DFT results

NaCl-type scandium monosulfide, point defect Hf_Sc, 1 in 16; AM05; density of states within about 0.4 eV of the Fermi level: 0.558 states/eV per atom
trigonal Ga3Ni9B2C [No. 164]; r2SCAN meta-GGA; density of states within about 0.4 eV of the Fermi level: 0.524 states/eV per atom
CrFe2AlB4 [Pmmm]; HSE06 hybrid DFT; density of states within about 0.4 eV of the Fermi level: 0.190 states/eV per atom; spin polarisation near the Fermi level: -10.70 %; largest spin moment on one atom: 1.995 μB
tetragonal Zn3IrSc4 [No. 123], neutral point defect Sc_Zn (site 1 of 3), 32-atom cell; HSE06 hybrid DFT; density of states within about 0.4 eV of the Fermi level: 0.526 states/eV per atom
trigonal SnLaMg [No. 157], neutral point defect V_La, 27-atom cell; DFT (PBEsol); density of states within about 0.4 eV of the Fermi level: 0.685 states/eV per atom
hexagonal GaRh3CaGe [No. 187], neutral point defect V_Ca, 36-atom cell; DFT (PBEsol); density of states within about 0.4 eV of the Fermi level: 0.548 states/eV per atom
hexagonal AlAuHf [No. 194], neutral point defect V_Hf, 36-atom cell; r2SCAN meta-GGA; density of states within about 0.4 eV of the Fermi level: 0.509 states/eV per atom
monoclinic PtCaGe [No. 14], point defect Al_Ge, 12.5% Al; r2SCAN+SOC (remark: doubtful: the average over energy may be far from the value at the Fermi level itself, and can even change the other way); density of states within about 0.4 eV of the Fermi level: 0.266 states/eV per atom
Ni3C [P6322], Pd substituting for Ni, 1 in 18; DFT (PBEsol); density of states within about 0.4 eV of the Fermi level: 0.673 states/eV per atom
tetragonal Ru3GeSi2 [No. 123], neutral point defect V_Ru (14-fold site), 24-atom cell; optB86b-vdW; density of states within about 0.4 eV of the Fermi level: 0.284 states/eV per atom
Co2HfSi2 [I4/mmm]; optB86b-vdW; density of states within about 0.4 eV of the Fermi level: 0.558 states/eV per atom
ZrTiTa2Si8 [Pmm2]; HSE06 hybrid DFT; density of states within about 0.4 eV of the Fermi level: 0.324 states/eV per atom
tetragonal Al4ZnNi2Ti [No. 139], point defect Mo_Ti, 1 in 4; vdW-DF3-opt2; density of states within about 0.4 eV of the Fermi level: 0.352 states/eV per atom
La2Ni2Sn [P4/mbm]; r2SCAN meta-GGA; density of states within about 0.4 eV of the Fermi level: 0.695 states/eV per atom
L12 CrPt3 [Pm-3m], In substituting for Cr, 1 in 8; r2SCAN meta-GGA; density of states within about 0.4 eV of the Fermi level: 1.065 states/eV per atom; spin polarisation near the Fermi level: 46.83 %; largest spin moment on one atom: 3.239 μB
monoclinic ordered TaWS3.5Se0.5 [No. 8], point defect P_S (site 7 of 7), 1 in 21; r2SCAN meta-GGA; density of states within about 0.4 eV of the Fermi level: 0.307 states/eV per atom
rhombohedral Y8SbTe4Se3 [No. 166], neutral point defect V_Se, 32-atom cell; HSE06 hybrid DFT; density of states within about 0.4 eV of the Fermi level: 0.438 states/eV per atom
rhombohedral ordered Zr6Al0.5Ga0.5O [No. 148]; BEEF-vdW; density of states within about 0.4 eV of the Fermi level: 0.939 states/eV per atom; energy of mixing from Zr6AlO and Zr6GaO in the R-3 structure: 0.133 meV/atom
monoclinic WTa3N4 [No. 5]; TM; density of states within about 0.4 eV of the Fermi level: 0.339 states/eV per atom
hexagonal Sn3CoIr2Sc3 [No. 189]; rev-vdW-DF2; density of states within about 0.4 eV of the Fermi level: 0.596 states/eV per atom; spin polarisation near the Fermi level: -7.15 %; largest spin moment on one atom: 0.266 μB
orthorhombic Ga3AlLa3 [No. 44]; r2SCAN meta-GGA; density of states within about 0.4 eV of the Fermi level: 0.745 states/eV per atom; shear modulus (Hill average): 32.85 GPa; Young's modulus (Hill average): 82.17 GPa; energy of mixing from La3Ga4 and La3Al4 in the Immm structure: -13.91 meV/atom; Poisson's ratio (Hill average): 0.251; longitudinal speed of sound in a polycrystal: 4.123 km/s
monoclinic PtSTe [No. 11], neutral point defect S_Pt, 24-atom cell; HSE06 hybrid DFT; density of states within about 0.4 eV of the Fermi level: 0.186 states/eV per atom
orthorhombic PtIr5Mo2 [No. 38], point defect Ti_Mo (site 2 of 2), 1 in 8; DFT (PBEsol); density of states within about 0.4 eV of the Fermi level: 0.671 states/eV per atom
rhombohedral Al3Ni2CoRu2 [No. 160], neutral point defect Ni_Co, 32-atom cell; DFT (PBEsol); density of states within about 0.4 eV of the Fermi level: 0.740 states/eV per atom; spin polarisation near the Fermi level: -32.04 %; net spin moment of the cell: 8.574 μB; largest spin moment on one atom: 1.709 μB
tetragonal CuYBC [No. 129], point defect Ni_Cu, 1 in 8; r2SCAN+rVV10; density of states within about 0.4 eV of the Fermi level: 0.284 states/eV per atom
tetragonal Sn3GaZn4Sr2 [No. 115]; TM; density of states within about 0.4 eV of the Fermi level: 0.269 states/eV per atom
tetragonal ordered Sr0.5Ca0.5RhGe [No. 99]; HSE06 hybrid DFT; density of states within about 0.4 eV of the Fermi level: 0.418 states/eV per atom
r-Al2Ti, point defect W_Al (next to 8 Al and 4 Ti), 1 in 16; r2SCAN+rVV10; density of states within about 0.4 eV of the Fermi level: 0.455 states/eV per atom
tetragonal AgNi3Ca2Sb4 [No. 115], point defect Au_Ag, 1 in 4; HSE06 hybrid DFT; density of states within about 0.4 eV of the Fermi level: 0.357 states/eV per atom
hexagonal Rh6MgSi4 [No. 187], point defect As_Si (9-fold site), 1 in 12; r2SCAN-L; density of states within about 0.4 eV of the Fermi level: 0.381 states/eV per atom
tetragonal Al3NiRhRu [No. 99], point defect Pb_Al (next to 6 Al, 4 Ni and 4 Ru), 16.7% Pb; HSE06 hybrid DFT; density of states within about 0.4 eV of the Fermi level: 0.223 states/eV per atom
trigonal ordered Hf0.25Zr0.75Zn2 [No. 156], neutral point defect V_Zr (next to 3 Hf, 12 Zn and 1 Zr), 36-atom cell; r2SCAN meta-GGA; density of states within about 0.4 eV of the Fermi level: 0.813 states/eV per atom